* wurtzite aluminium nitride [P6$_{3}$mc], S substituting for N next to Li substituting for Al, charge 0, spin 1/2, about Cs symmetry, nucleus: Al with 4 N at 1.87 to 1.90 Å, 1.9 Å from the atom with the most spin, mean of 2 alike: HSE06 (remark: the isotropic part lacks core polarization) isotropic ²⁷Al hyperfine coupling a -27.2 MHz, axial ²⁷Al hyperfine coupling b (A∥ = a + 2b) 1.20 MHz